With HSE06, we obtain for N substituting for O (6-fold site) in Na6S2O9 (I4/mmm) (1 in 18) (remark: doubtful) a calculated widest DOS gap near the Fermi level EF of 1.980 eV. With HSE06, we obtain for a neutral Sc vacancy (site 2 of 2) in Sc3PdAg3O8 (C2/m) (30-atom cell) (remark: doubtful: the run may have ended in a false, metastable or unconverged electronic or spin state) a calculated widest DOS gap near the Fermi level EF of 0.327 eV and a calculated energy separation between the highest filled and lowest empty states of 0.000 eV. With HSE06, we obtain for Va_Cs⁰ in rhombohedral Zn₂CsBO₃Cl₂ (R32) (36 atoms/cell) a calculated widest DOS gap near the Fermi level EF of 5.541 eV, a calculated energy separation between the highest filled and lowest empty states of 0.158 eV, a net μ_spin per cell of 1 Bohr magnetons and a max. atomic spin moment ms of 0.105 Bohr magnetons. Calculations on Te_S (site 4 of 7) in trigonal Zn₆Mg₂S₇Se (P3m1) (substitution level 1/21) with HSE06 yield a calculated widest DOS gap near the Fermi level EF of 2.756 eV and a calculated energy separation between the highest filled and lowest empty states of 2.756 eV.